Calculated properties

Q: What does DFT (r2SCAN) give for the 193Ir nuclear gamma resonance (NGR) spectrum of monoclinic BaIrO3 in C2/m, #12?
A: The average Mössbauer isomer shift (IS) referenced to iridium metal is -1.06 mm/s.

Q: What does DFT (r2SCAN) give for the 193Ir nuclear gamma resonance (NGR) spectrum of Mg2MoIr5B2 in P4/mbm, #127?
A: The average Mössbauer isomer shift (IS) referenced to iridium metal is 0.08 mm/s.

Q: What does DFT (r2SCAN) give for the 193Ir nuclear gamma resonance (NGR) spectrum of CaIr2ZnSi in P4/nmm, #129?
A: The average Mössbauer isomer shift (IS) referenced to iridium metal is 0.71 mm/s.

Task: estimate the DFT (r2SCAN) result for the 193Ir Mössbauer spectrum of Sc4NiIr3 in I4/mmm.
Answer: average Mössbauer isomer shift (IS) referenced to iridium metal 1.50 mm/s

Q: What does DFT (r2SCAN) give for the 193Ir nuclear gamma resonance (NGR) spectrum of Dy3Ir3Ga8 in Immm, #71?
A: The average Mössbauer isomer shift (IS) referenced to iridium metal is -0.22 mm/s.